Calculated properties

cubic AuCaSrSb [No. 216]
functional: rSCAN
volume: 28.5 Å³/atom

rhombohedral Sn2Mo3V3 [No. 155], lattice fixed to that of V3Mo3Ge2
functional: HSEsol
density of states within about 0.2 eV of the Fermi level: 0.292 states/eV per atom

trigonal In3NAsSb [No. 156], -1% uniaxial strain parallel to [1-100]
functional: DFT-PBEsol
computed band gap: 0.00 eV

orthorhombic AlWSe4 [No. 65]
functional: SOGGA
formation energy: -0.26 eV/atom